Computed values

Q: What does HSE06 on r²SCAN geometries give for Zr_Mg-doped MgZnO2 (Pmc21) at 12.5% site fraction, 2.6×10²¹ Zr/cm³ (ordered (non-random) alloy, ordered array of neutral dopants, undoped-host r2SCAN cell, site point group Cs, SOC off) (remark: not checked against measurements; the host is distorted throughout the cell; another form is close in energy, and other methods may prefer it)?
A: The mean energy of the Zr d level in the conduction band relative to the VBM is 7.11 eV, the bottom of the Zr d level in the conduction band, measured from the valence band maximum is 6.18 eV, the high-energy edge of the zirconium d level in the conduction band, measured from the top of the valence band is 8.75 eV, the fractional occupation of the Zr d level in the conduction band is 0.0 % and the percentage zirconium character of the resonant Zr d level in the conduction band is 49 %.